Calculated properties

MgZn₂S₂Se in P3m1, no. 156 by PET-OMAD-S (machine-learned potential) (remark: without LO-TO splitting) → maximum zone-center phonon frequency (no LO-TO splitting) 373 cm^-1
InGaAlP₃ in P3m1, no. 156 by PET-OMAD-S (machine-learned potential) (remark: without LO-TO splitting) → maximum zone-center phonon frequency (no LO-TO splitting) 429 cm^-1
Fe₃CoNi₃ in Imm2, no. 44 by MACE-MPA-0 (machine-learned potential) (remark: without LO-TO splitting) → maximum zone-center phonon frequency (no LO-TO splitting) 236 cm^-1
Ta₃Ge₅Si in C2, no. 5 by PET-OMat-S (machine-learned potential) (remark: without LO-TO splitting) → maximum zone-center phonon frequency (no LO-TO splitting) 343 cm^-1
ZrFePdSi₂ in I-4m2, no. 119 by PET-OMat-S (machine-learned potential) (remark: without LO-TO splitting) → maximum zone-center phonon frequency (no LO-TO splitting) 498 cm^-1
NbWGeSi₃ in Amm2, no. 38 by MACE-MPA-0 (machine-learned potential) (remark: without LO-TO splitting) → maximum zone-center phonon frequency (no LO-TO splitting) 370 cm^-1
Pb₃Cd₂S₃Te₂ in R3m, no. 160 by PET-OMAD-S (machine-learned potential) (remark: without LO-TO splitting) → maximum zone-center phonon frequency (no LO-TO splitting) 226 cm^-1
MoSiC₂ in P6₃mc, no. 186 by r²SCAN (remark: without LO-TO splitting) → maximum zone-center phonon frequency (no LO-TO splitting) 778 cm^-1